Crystal & Space group & System & Functional & Remark & Overall reaction energy per atom removed [eV] \\
\hline
F-covered amorphous Al$_2$O$_3$ (7.2 F atoms/nm²) & - & reaction Al* + 3 F* + SiBr4(g) → Al vacancy + AlF2Br(g) + SiFBr3(g) at a top Al atom (originally bonded to 2 O and 2 F), cell area 1.11 nm² & r²SCAN+rVV10 & this method missed its lab check on which materials etch; one patch of a glass that a learned potential made; the surface is metastable, as it has a lower form & 2.99 \\
fluorinated bixbyite Y2O3(111), with 3.1 F per nm² & - & reaction Y* + 3 F* + 2 Hhfac(g) → Y vacancy + YF(hfac)2(g) + 2 HF(g) at a top Y atom (originally bonded to 3 O and 3 F), 1.94 nm² cell & ωB97M-V//r²SCAN+rVV10 & r2SCAN+rVV10 missed its lab check on which materials etch & 7.54 \\
bulk solid phase of ZrF$_4$ & C2/c & etch reaction ZrF4(s) + 2 pyridine(g) → ZrF4(py)2(g) (py = pyridine) & ωB97M-V//r²SCAN+rVV10 & only r2SCAN+rVV10 has a lab check's verdict & 0.46 \\
(001) surface of SnF$_4$ & - & reaction Sn* + 4 F* + 3 Al(CH3)3(g) → Sn vacancy + SnF(CH3)3(g) + 3 AlF(CH3)2(g) at a top Sn atom (originally bonded to 6 F), cell area 1.65 nm² & HSE06-D3(BJ)//r²SCAN+rVV10 & r2SCAN+rVV10 missed its lab check on which materials etch & -0.39 \\
ScF$_3$(100) at its fivefold site & - & reaction Sc* + 3 F* + 2 HCl(g) → Sc vacancy + ScFCl2(g) + 2 HF(g) at a top Sc atom (originally bonded to 5 F), cell area 1.62 nm² & rev-vdW-DF2//r²SCAN+rVV10 & r2SCAN+rVV10 missed its lab check on which materials etch; the vacancy's form may be peculiar to r2SCAN+rVV10 & 5.38 \\
(01$\bar{1}$2) surface of InF$_3$ & - & reaction In* + 3 F* + 2 SiI4(g) → In vacancy + InFI2(g) + 2 SiFI3(g) at a top In atom (originally bonded to 6 F), cell area 1.17 nm² & r²SCAN+rVV10 & this method missed its lab check on which materials etch & 1.93 \\
(0001) surface of LaF$_3$ & - & reaction La* + 3 F* + 2 PMe3(g) → La vacancy + LaF3(PMe3)2(g) at a top La atom (originally bonded to 9 F), cell area 1.33 nm² & HSE06-D3(BJ)//r²SCAN+rVV10 & not checked against measurements & 4.22 \\
bare bixbyite In2O3(111) & - & reaction In* + 3 HCl(g) + 2 PEt3(g) → In vacancy holding 3 H + InCl3(PEt3)2(g) at a top In atom (originally bonded to 5 O), 1.78 nm² cell & rev-vdW-DF2//r²SCAN+rVV10 & not checked against measurements & -3.72 \\
bulk-phase Cu & Fm-3m & etch reaction Cu(s) + HCl(g) + 2 PMe3(g) → CuCl(PMe3)2(g) + 0.5 H2(g) & r²SCAN+rVV10 & - & -1.14 \\
bulk solid phase of NiF$_2$ & P42/mnm & etch reaction NiF2(s) + CH4(g) → NiF(CH3)(g) + HF(g) & r²SCAN+rVV10 & - & 4.83 \\
fluorinated β-Ga$_2$O$_3$(010), θ(F) = 11.6 nm⁻² & - & reaction Ga* + 3 F* + 2 Al(CH3)3(g) → Ga vacancy + GaF(CH3)2(g) + 2 AlF(CH3)2(g) at a top Ga atom (originally bonded to 3 F and 2 O), cell area 1.37 nm² & rev-vdW-DF2//r²SCAN+rVV10 & r2SCAN+rVV10 missed its lab check on which materials etch; the surface is metastable, as it has a lower form & 1.26 \\
bulk CoCl2 & R-3m & etch reaction CoCl2(s) + H2(g) → CoHCl(g) + HCl(g) & rev-vdW-DF2//r²SCAN+rVV10 & only r2SCAN+rVV10 has a lab check's verdict; a structure isn't fully relaxed & 3.59 \\
F-covered monoclinic HfO$_2$($\bar{1}$11), 18.3 F atoms/nm² & - & reaction Hf* + 4 F* + 2 SiCl4(g) → Hf vacancy + HfF2Cl2(g) + 2 SiFCl3(g) at a top Hf atom (originally bonded to already come out onto the surface, 6.3 Å from its site, and has 6 F), reconstructed surface, 1.31 nm² cell & rev-vdW-DF2//r²SCAN+rVV10 & r2SCAN+rVV10 missed its lab check on which materials etch; the surface has many rebuilt forms, and lower ones may exist; the surface is metastable, as it has a lower form & 1.71 \\
(110) surface of MgF$_2$ & - & reaction Mg* + 2 F* + 2 NH3(g) → Mg vacancy + MgF2(NH3)2(g) at a top Mg atom (originally bonded to 5 F), cell area 1.58 nm² & rev-vdW-DF2//r²SCAN+rVV10 & not checked against measurements & 3.33 \\
bulk-phase Rh & Fm-3m & etch reaction Rh(s) + 2 HCl(g) + 2 PMe3(g) → RhCl2(PMe3)2(g) + H2(g) & rev-vdW-DF2//r²SCAN+rVV10 & only r2SCAN+rVV10 has a lab check's verdict & -1.35 \\
F-covered amorphous HfO$_2$ (6.7 F atoms/nm²) & - & reaction Hf* + 4 F* + 3 SiI4(g) → Hf vacancy + HfFI3(g) + 3 SiFI3(g) at a top Hf atom (originally bonded to 5 F and 1 O), cell area 1.19 nm² & r²SCAN+rVV10 & this method missed its lab check on which materials etch; one patch of a glass that a learned potential made; the surface is metastable, as it has a lower form & 3.57 \\
fluorinated ZnO(10$\bar{1}$0) in the wurtzite structure, 11.9×10¹⁴ F/cm² & - & reaction Zn* + 2 F* + Sn(acac)2(g) → Zn vacancy + ZnF(acac)(g) + SnF(acac)(g) at a top Zn atom (originally bonded to 4 F and 1 O), cell area 1.34 nm² & RPBE//r²SCAN+rVV10 & r2SCAN+rVV10 missed its lab check on which materials etch; the surface is metastable, as it has a lower form & 0.57 \\
bulk solid phase of AlF$_3$ & R-3c & etch reaction AlF3(s) + HNMe2(g) → AlF2(NMe2)(g) + HF(g) & r²SCAN+rVV10 & - & 4.32 \\
amorphous AlOF & - & reaction Al* + 3 F* + 2 HCOOH(g) → Al vacancy + AlF(HCOO)2(g) + 2 HF(g) at a top Al atom (originally bonded to 4 F and 2 O), in a rebuilt form of the surface, 1.39 nm² cell & ωB97M-V//r²SCAN+rVV10 & r2SCAN+rVV10 missed its lab check on which materials etch; one site of one small amorphous model & 5.18 \\
(10$\bar{1}$4) surface of NiCl$_2$ & - & reaction Ni* + 2 Cl* + 2 PMe3(g) → Ni vacancy + NiCl2(PMe3)2(g) at a top Ni atom (originally bonded to 5 Cl), cell area 1.44 nm² & RPBE//r²SCAN+rVV10 & not checked against measurements; another spin state is close in energy; its electronic state is in doubt & -1.03 \\
bulk solid phase of CaF$_2$ & Fm-3m & etch reaction CaF2(s) + HCl(g) → CaFCl(g) + HF(g) & ωB97M-V//r²SCAN+rVV10 & only r2SCAN+rVV10 has a lab check's verdict & 4.30 \\
bulk solid phase of TiO$_2$ & I41/amd & etch reaction TiO2(s) + 4 CH3OH(g) → Ti(OCH3)4(g) + 2 H2O(g) & RPBE//r²SCAN+rVV10 & only r2SCAN+rVV10 has a lab check's verdict & 0.05 \\
(10$\bar{1}$0) surface of LaCl$_3$ & - & reaction La* + 3 Cl* + CH3COOH(g) → La vacancy + LaCl2(CH3COO)(g) + HCl(g) at a top La atom (originally bonded to 8 Cl), cell area 1.96 nm² & HSE06-D3(BJ)//r²SCAN+rVV10 & r2SCAN+rVV10 missed its lab check on which materials etch & 4.83 \\
Co(0001) with an adatom & - & reaction Co* + PF3(g) → Co(PF3)(g) at the added Co atom (originally bonded to 3 Co), cell area 1.31 nm² & rev-vdW-DF2//r²SCAN+rVV10 & not checked against measurements; another spin state is close in energy & 2.60 \\